Simulation summary

- SnGe₆C (P3m1), +3% [0001] uniaxial strain: GFN1-xTB (tight binding) calculated energy band gap 0.0 eV
- BaCaTi2O6 (P4mm): DFT (r2SCAN) (remark: doubtful: it relaxed to a cell whose proportions differ from the given one's by over 8%) calculated energy band gap 2.2 eV
- SiSn (Pmma), (001) plane strained biaxially by -2.4%: PBE0 calculated energy band gap 0.0 eV
- AlIn₂N₂P (Pm): DFT-PBEsol calculated energy band gap 0.0 eV
- Fe₅Y (P6/mmm), (0001) plane strained biaxially by -1%: PW91 calculated energy band gap 0.0 eV
- MoWSe₂Te₂ (P3m1): PBE+D3(BJ) calculated energy band gap 0.4 eV
- Mn3Si (I4/mmm), on the lattice of Mn3Ga: DFT (LDA) calculated energy band gap 0.0 eV [expt.: unstrained Mn3Si (Fm-3m): band gap 0 eV (metallic, no gap)]
- WTaCN (Pmm2), +3% [001] uniaxial strain: DFT-PBE calculated energy band gap 0.0 eV